[LAK on r²SCAN geometries] glassy InGaZnO4, O atom (bonded to 1 In, 1 Ga and 1 Zn; to 1 In, 1 Ga and 2 Zn without the defect; 3.28 Å from the defect) at an O vacancy (charge +2; the missing O was bonded to 1 In, 1 Ga and 2 Zn; nearest metals Ga at 2.0 Å, Zn at 2.1 Å, Zn at 2.2 Å, In at 2.4 Å and Ga at 3.5 Å) (remark: such values missed their lab check; a learned potential made the glass): C_Q(¹⁷O) = 3.95 MHz